DFT results

Within r²SCAN+U, V3O5F (P-1) is found to have a fully spin-polarised energy range at the top of the valence band of 1.92 eV and an energy of the other spin channel's band edge above the conduction band minimum of 1.08 eV.
Within DFT (r2SCAN), Ce1 O4 Pa1 (I4$_{1}$/amd, No. 141) is found to have a ΔH$_{f}$ of -3.9 eV/atom.
Within DFT (r2SCAN), Ag1 Bi1 Mg2 (P4/mmm, No. 123) is found to have a hyperbolic window width of 0.00 eV and a mean imaginary dielectric constant ε₂ due to interband transitions at wavelengths of 800 to 2500 nm of 30.
Within r²SCAN+U, Li4CoPtO6 (C2) is found to have a Co 3d orbital occupancy per atom of 6.9, a centre of gravity of the occupied Co 3d states with respect to the top of the valence band of -4.03 eV, a Pt 5d orbital occupancy per atom of 7.6, a centre of gravity of the occupied Pt 5d states with respect to the top of the valence band of -3.81 eV, an O 2p orbital occupancy per atom of 5.1 and a centre of gravity of the occupied O 2p states with respect to the top of the valence band of -3.35 eV.
Al1 In2 Y3 (P4/mmm, No. 123) was studied in DFT (r2SCAN), where its real dielectric function ε$_{1}$(633 nm) equals -4.7 and its imaginary part of the dielectric constant at a wavelength of 633 nm equals 27.
Within DFT (r2SCAN), NbMn2Pt9 (P4/mmm) is found to have a magnetic moment per atom of 0.8 μB per atom.
Within DFT (r2SCAN), Hf6Rh7Al16 (Fm-3m) is found to have an average QTAIM atomic volume of Hf of 16.0 Å^3, an average QTAIM atomic volume of Rh of 31.8 Å^3 and an average QTAIM atomic volume of Al of 8.6 Å^3.
Within r²SCAN+rVV10, ordered Ba$_{0.5}$Sr$_{2.5}$As$_{2}$ (C2/m, No. 12) is found to have a VB1–VB2 splitting of 0.93 eV.
Within r²SCAN+rVV10, Br6 Ge1 Hg1 K2 (R3, No. 146) is found to have a hole effective mass in the ab plane of 0.63 m0 and a m$_{h}$* along c of 0.59 m0.
Cu4HfSe4 (I-42m) was studied in DFT (r2SCAN), where its hole effective mass in the ab plane equals 1.2 m0 and its m$_{h}$* along c equals 1.6 m0.
Within r²SCAN+rVV10, Cl1 I1 In1 Tl1 (R3m, No. 160) is found to have an in-plane (ab) electron effective mass of 0.55 m0 and an electron effective mass m$_{e}$* along the c direction of 0.89 m0.
Ca1 Mn2 O6 S2 Sr4 (P$\bar{4}$m2, No. 115) was studied in hybrid DFT (HSE06), where its computed minimum direct band gap equals 0.95 eV.
As1 Ba2 Ge1 N1 (P2$_{1}$/m, No. 11) was studied in r²SCAN+rVV10 shifted to the HSE06 gap, where its refractive index n for 589 nm light polarised at 5° to the c axis equals 2.97, its index of refraction along b at a wavelength of 589 nm equals 3.47 and its refractive index at 589 nm for light polarized almost perpendicular to the bc plane equals 3.70.
I1 Pr3 S8 Si2 (C2/c, No. 15) was studied in hybrid DFT (HSE06) (remark: 4f levels left out), where its computed minimum direct band gap equals 3.55 eV, its computed band-gap energy (incl. SOC) equals 3.45 eV and its computed minimum direct band gap with spin-orbit coupling equals 3.47 eV.
B2 Ba1 H11 N1 (Pnma, No. 62) was studied in DFT (r2SCAN), where its C11 equals 24.1 GPa, its C12 equals 9.6 GPa, its C13 equals 8.3 GPa, its C22 equals 34.9 GPa, its C23 equals 14.7 GPa and its C33 equals 32.7 GPa.
Within DFT (r2SCAN), ScRh4Sn2 (R-3m) is found to have a reflectivity for light of wavelength 450 nm of 45 %, a reflectivity for light of wavelength 550 nm of 47 %, a reflectivity for light of wavelength 633 nm of 52 % and a reflectivity for light of wavelength 650 nm of 53 %.
Within r²SCAN+rVV10, Ce1 La2 S6 Tl3 (C2/m, No. 12) is found to have a cell volume per atom of 29 A^3/atom.
La4Sb2PN2 (C2/m) was studied in r²SCAN+rVV10, where its real dielectric function ε$_{1}$(633 nm) equals 7.6 and its imaginary part of the dielectric constant at a wavelength of 633 nm equals 3.8.
Ge3 Ni1 Sc3 (C2/m, No. 12) was studied in DFT (r2SCAN), where its rigidity modulus equals 66.0 GPa, its Young's modulus equals 165 GPa, its Poisson coefficient equals 0.25, its density equals 5.56 g/cc, its B equals 108 GPa and its elastic anisotropy index Aᵁ equals 0.07.
Within DFT (r2SCAN), Cu9 Mg2 Y1 (P6$_{3}$/mmc, No. 194) is found to have a nearest-neighbour Cu–Cu distance of 2.45 Å, a distance between the nearest magnesium and copper atoms of 2.87 Å and a distance between the nearest yttrium and copper atoms of 2.87 Å.
Within DFT (r2SCAN), Ni3 Pt2 (I4/mmm, No. 139) is found to have a d ln M/d ln V of 0.82 and a B of 229 GPa.
Within r²SCAN+rVV10, C$_{7}$H$_{15}$B$_{10}$CoS$_{2}$ (P$\bar{1}$, No. 2) is found to have a computed bandgap of 1.6 eV.
Within DFT (r2SCAN), Ru5 Sc4 Ta1 (P4/mmm, No. 123) is found to have a mean imaginary dielectric constant ε₂ due to interband transitions at wavelengths of 800 to 2500 nm of 15.
Within DFT (r2SCAN), Ba1 Ni1 Pu1 S3 (Cmcm, No. 63) is found to have a magnetization of 0.34 T and a spin polarisation at the Fermi level of 100 %.
Within r²SCAN+rVV10, CsHfCl5 (Immm) is found to have a ΔH$_{f}$ of -2.3 eV/atom.
C$_{12}$H$_{8}$FN$_{3}$ (P$\bar{1}$, No. 2) was studied in r²SCAN+rVV10, where its EFG V$_{zz}$ (F) equals 26.5 ×10²¹ V/m² and its F quadrupolar asymmetry parameter η$_{Q}$ equals 0.22.
Within DFT (r2SCAN), B2 Mn2 Rh5 Si1 (P4/mbm, No. 127) (remark: metallic, and in good metals electrons carry most of the heat) is found to have a B/G of 2.16, a longitudinal wave speed c$_{L}$ of 6.42 km/s, a speed of sound (transverse waves) of 3.43 km/s, an average speed of sound of 3.84 km/s, a Debye characteristic temperature of 496 K and a κ$_{min}$ of 1.4 W/(m K).
Within DFT (r2SCAN), ScFe6Al6 (Immm) is found to have a d ln M/d ln V of 1.40 and a B of 128 GPa.
Within r²SCAN+rVV10, Al1 Cl8 Nb1 (Cmcm, No. 63) is found to have an n-type DOS effective mass of 8.6 m0, a N$_{C}$ (300 K) of 6.3e+20 cm^-3, an energy offset of the second conduction band from the first of 0.00 eV, a m$_{h}$* of 4.5 m0, a m$_{h}$* (DOS) of 5.9 m0 and a valence band effective density of states N$_{v}$ at room temperature of 3.6e+20 cm^-3.
Cl4 F3 In5 (C2/m, No. 12) was studied in DFT (r2SCAN), where its r²SCAN bandgap excluding SOC equals 2.08 eV.
Within DFT (r2SCAN), In1 Mg3 Sn4 Sr2 (P$\bar{4}$m2, No. 115) is found to have an EFG V$_{zz}$ (Sr) of -0.88 ×10²¹ V/m², a Sr quadrupolar asymmetry parameter η$_{Q}$ of 1, a magnitude of e²qQ/h at the Sr site of 6.47 MHz, a max. NQR freq. (Sr) of 0.986 MHz, an EFG V$_{zz}$ (In) of -2.95 ×10²¹ V/m² and an In quadrupolar asymmetry parameter η$_{Q}$ of 0.00.
Within r²SCAN+rVV10, C$_{13}$H$_{11}$BrN$_{2}$O (P$\bar{1}$, No. 2) is found to have a band gap pressure coefficient of -122 meV/GPa, a computed band gap volume deformation potential of 1.30 eV, a computed volume deformation potential of the minimum direct band gap of -0.06 eV and a B of 10.6 GPa.